Simulation summary

zinc phosphorus trisulfide (R$\bar{3}$, No. 148) by r²SCANh → magnetic moment 0.0 μB/atom
Ba2 Hg1 O6 W1 (R$\bar{3}$, No. 148) by the Bethe-Salpeter equation (on r²SCAN's bands) → binding energy of the lowest singlet exciton by the Bethe-Salpeter equation 0.499 eV, height of the first bright exciton above the lowest singlet 76 meV, total oscillator strength of the first bright exciton 0.41 per nm³, best-polarised oscillator strength of the first bright exciton 0.6 per nm³, height of the lowest singlet exciton above the lowest triplet 204.8 meV
Co1 Mn2 O4 Zn1 (P$\bar{4}$2m, No. 111) by r²SCAN+U → volume 13 Å³/atom
Al3 O6 V1 (R$\bar{3}$, No. 148) by r²SCAN+U → calculated least direct gap 1.48 eV
F5 Nb1 O1 V1 (I4mm, No. 107) by r²SCAN+U → magnetic moment 0.0 μB/atom
Cs2 F5 Hg1 Rb1 (Pmm2, No. 25) by PBEsol → formation energy -2.3 eV/atom
Mn2 Ni1 O6 V1 (R3, No. 146) by r²SCAN+rVV10 → magnetic moment 0.7 μB/atom
Fe3Ti4O13 (Cm) by r²SCAN+U → density 4.12 g/cm³, energy above competing phases 87 meV/atom, states at Fermi level 0.16 per eV per atom